Simulation summary

r2SCAN+rVV10 predicts that anatase-phase TiO2 in which 1 Sr and 2 Ta replace Ti atoms in a cell of 8 formula units (lowest arrangement found, stress-free, space group P1, the ideal anatase cell's axes a ≤ b) (remark: this method missed its lab check; the cell is polar, so this may be a frozen ferroelectric's response) has a c-axis soft-mode frequency of 337 cm^-1, a fractional soft-mode contribution to ε_ion along a of 0.15 and a soft-mode fraction of the ionic dielectric constant along c of 0.12.